{"compound": "rhombohedral Cr3N2", "space_group": "R-3m", "method": "r2SCAN meta-GGA", "density of states within about 0.2 eV of the Fermi energy [states/eV per atom]": 0.700}
{"compound": "monoclinic La4CSeS2", "space_group": "P2/m", "system": "same cell size and shape as Y4CSeS2", "method": "DFT-LDA", "density of states within about 0.2 eV of the Fermi energy [states/eV per atom]": 0.329}
{"compound": "SrNiAuGa", "space_group": "R3m", "method": "HSE03", "density of states within about 0.2 eV of the Fermi energy [states/eV per atom]": 0.476, "average Fermi velocity [10⁵ m/s]": 6.956}
{"compound": "Ti3Ir2PdAl3", "space_group": "P-62m", "method": "r2SCAN meta-GGA", "density of states within about 0.2 eV of the Fermi energy [states/eV per atom]": 0.257}
{"compound": "tetragonal AlCuRu2", "space_group": "P4mm", "system": "same cell size and shape as Ag2CuAl", "method": "HISS", "density of states within about 0.2 eV of the Fermi energy [states/eV per atom]": 0.354, "average Fermi velocity [10⁵ m/s]": 3.099}
{"compound": "tetragonal RuCa2N2", "space_group": "I4/mmm", "method": "HSE06 hybrid DFT", "remark": "doubtful", "density of states within about 0.2 eV of the Fermi energy [states/eV per atom]": 0.103}
{"compound": "orthorhombic ordered LaTa0.5Nb1.5Au2", "space_group": "C222", "system": "same cell size and shape as La2TaNb3Ir4", "method": "DFT (PBEsol)", "density of states within about 0.2 eV of the Fermi energy [states/eV per atom]": 1.381}
{"compound": "tetragonal ordered Zr0.25Ti0.75Zn", "space_group": "P4mm", "method": "HISS", "density of states within about 0.2 eV of the Fermi energy [states/eV per atom]": 0.646}
{"compound": "tetragonal RhTa", "space_group": "P4/mmm", "method": "SG4", "density of states within about 0.2 eV of the Fermi energy [states/eV per atom]": 0.742, "average Fermi velocity [10⁵ m/s]": 6.249, "intraband plasma frequency ωp (isotropic average) [eV]": 7.459, "basal-plane Drude plasma energy ħω_p [eV]": 7.388, "ħω_p,c [eV]": 7.598, "product of resistivity and electron mean free path, averaged over directions [10⁻¹⁶ Ω m²]": 6.182}
{"compound": "Mo3Ni2", "space_group": "C2/m", "method": "r2SCAN meta-GGA", "density of states within about 0.2 eV of the Fermi energy [states/eV per atom]": 0.505}
{"compound": "hexagonal ordered ZrZnGa0.5Al0.5", "space_group": "P-6m2", "method": "r2SCAN meta-GGA", "density of states within about 0.2 eV of the Fermi energy [states/eV per atom]": 0.342, "intraband plasma frequency ωp (isotropic average) [eV]": 3.952, "basal-plane Drude plasma energy ħω_p [eV]": 2.893, "ħω_p,c [eV]": 5.488, "product of resistivity and electron mean free path, averaged over directions [10⁻¹⁶ Ω m²]": 18.13, "resistivity–mean free path product in the basal plane [10⁻¹⁶ Ω m²]": 29.12}
{"compound": "trigonal PtHfS3Te", "space_group": "P3m1", "method": "DFT-LDA", "density of states within about 0.2 eV of the Fermi energy [states/eV per atom]": 0.185}
{"compound": "rhombohedral Zn2IrSr", "space_group": "R3m", "system": "-4.5% biaxial (0001) strain at constant perpendicular cell length", "method": "DFT-LDA", "density of states within about 0.2 eV of the Fermi energy [states/eV per atom]": 0.403, "average Fermi velocity [10⁵ m/s]": 4.167}
{"compound": "hexagonal Au2YMg", "space_group": "P6_3/mmc", "method": "PBEsol+SOC", "density of states within about 0.2 eV of the Fermi energy [states/eV per atom]": 0.629}
{"compound": "trigonal Ti3SSe3Te2", "space_group": "P3m1", "method": "HSE12s+SOC", "density of states within about 0.2 eV of the Fermi energy [states/eV per atom]": 0.252}
{"compound": "tetragonal GaAlMn2LaB", "space_group": "P4mm", "method": "DFT (PBEsol)", "density of states within about 0.2 eV of the Fermi energy [states/eV per atom]": 0.617, "spin polarisation near the Fermi level [%]": -50.35, "arithmetic mean of the Voigt and Reuss shear moduli [GPa]": 90.49, "isotropic Young's modulus in the Voigt–Reuss–Hill (VRH) scheme [GPa]": 218.9, "elastic constant C11 [GPa]": 290.4, "elastic constant C12 [GPa]": 65.28}
{"compound": "3R-NbS2", "space_group": "R3m", "method": "rVV10", "density of states within about 0.2 eV of the Fermi energy [states/eV per atom]": 0.995, "average Fermi velocity [10⁵ m/s]": 2.059}
{"compound": "hexagonal Al2CuAg", "space_group": "P6_3mc", "system": "same cell size and shape as IrCuAl2", "method": "TM", "density of states within about 0.2 eV of the Fermi energy [states/eV per atom]": 0.207}
{"compound": "cubic TaFeF6", "space_group": "Fm-3m", "method": "vdW-DF-cx", "density of states within about 0.2 eV of the Fermi energy [states/eV per atom]": 0.607, "spin polarisation near the Fermi level [%]": -100, "highest spin magnetic moment among all atomic sites [μB]": 3.436}
{"compound": "cubic PtRuZrSc", "space_group": "F-43m", "system": "under biaxial strain of +2% in the (001) plane", "method": "BLYP", "density of states within about 0.2 eV of the Fermi energy [states/eV per atom]": 0.690, "average Fermi velocity [10⁵ m/s]": 4.537, "⟨σ∥⟩ (tension positive) [GPa]": 1.448}
{"compound": "tetragonal RhZrTa4", "space_group": "P4/mmm", "method": "HISS", "density of states within about 0.2 eV of the Fermi energy [states/eV per atom]": 0.725}
{"compound": "orthorhombic Rh2V", "space_group": "Cmcm", "method": "DFT (PBEsol)", "density of states within about 0.2 eV of the Fermi energy [states/eV per atom]": 1.159, "arithmetic mean of the Voigt and Reuss shear moduli [GPa]": 107.5, "isotropic Young's modulus in the Voigt–Reuss–Hill (VRH) scheme [GPa]": 285.0, "polycrystalline Poisson's ratio ν (Hill average)": 0.326, "polycrystalline P-wave velocity [km s⁻¹]": 6.228, "polycrystalline transverse sound velocity [km s⁻¹]": 3.166}
{"compound": "trigonal La2N", "space_group": "P-3m1", "method": "r2SCAN meta-GGA", "density of states within about 0.2 eV of the Fermi energy [states/eV per atom]": 0.808, "average Fermi velocity [10⁵ m/s]": 3.569, "intraband plasma frequency ωp (isotropic average) [eV]": 3.559, "basal-plane Drude plasma energy ħω_p [eV]": 3.909, "ħω_p,c [eV]": 2.727, "product of resistivity and electron mean free path, averaged over directions [10⁻¹⁶ Ω m²]": 16.80}
{"compound": "Sc4CO", "space_group": "P2/m", "method": "optB86b-vdW", "remark": "doubtful: the cells may differ in a second way, such as a distortion that only some of them made, so their differences needn't come from the stated change", "density of states within about 0.2 eV of the Fermi energy [states/eV per atom]": 0.986}
{"compound": "Mn4C5", "space_group": "I4/m", "method": "DFT (PBEsol)", "density of states within about 0.2 eV of the Fermi energy [states/eV per atom]": 0.766, "spin polarisation near the Fermi level [%]": -43.23, "highest spin magnetic moment among all atomic sites [μB]": 0.662}
{"compound": "rhombohedral ordered SnS0.5Se0.5Te", "space_group": "R3m", "method": "HLE17", "density of states within about 0.2 eV of the Fermi energy [states/eV per atom]": 0.717}
{"compound": "TaVC2", "space_group": "Pmmn", "method": "DFT (PBEsol)", "density of states within about 0.2 eV of the Fermi energy [states/eV per atom]": 0.454, "arithmetic mean of the Voigt and Reuss shear moduli [GPa]": 214.9, "isotropic Young's modulus in the Voigt–Reuss–Hill (VRH) scheme [GPa]": 528.5, "polycrystalline Poisson's ratio ν (Hill average)": 0.229, "polycrystalline P-wave velocity [km s⁻¹]": 7.567, "polycrystalline transverse sound velocity [km s⁻¹]": 4.484}
{"compound": "L12 Ir3Ti", "system": "at 10 gigapascals", "method": "vdW-DF2", "density of states within about 0.2 eV of the Fermi energy [states/eV per atom]": 0.776, "average Fermi velocity [10⁵ m/s]": 4.506}
{"compound": "BaAgSn", "space_group": "P-6m2", "method": "DFT (PBEsol)", "density of states within about 0.2 eV of the Fermi energy [states/eV per atom]": 0.393, "average Fermi velocity [10⁵ m/s]": 5.334, "arithmetic mean of the Voigt and Reuss shear moduli [GPa]": 19.59, "isotropic Young's modulus in the Voigt–Reuss–Hill (VRH) scheme [GPa]": 49.96, "elastic constant C11 [GPa]": 91.36, "elastic constant C12 [GPa]": 33.63}
{"compound": "tetragonal Zn2Pt2La", "space_group": "P4/mmm", "method": "PBEsol+SOC", "density of states within about 0.2 eV of the Fermi energy [states/eV per atom]": 0.478}
{"compound": "orthorhombic Al5Ru", "space_group": "Pmmm", "method": "r²SCAN+SOC", "density of states within about 0.2 eV of the Fermi energy [states/eV per atom]": 0.371}
{"compound": "HfMoN", "space_group": "P4/nmm", "method": "HSE06 hybrid DFT", "density of states within about 0.2 eV of the Fermi energy [states/eV per atom]": 0.277, "arithmetic mean of the Voigt and Reuss shear moduli [GPa]": 169.5, "isotropic Young's modulus in the Voigt–Reuss–Hill (VRH) scheme [GPa]": 422.0, "elastic constant C11 [GPa]": 542.4, "elastic constant C12 [GPa]": 138.6, "elastic constant C13 [GPa]": 156.0}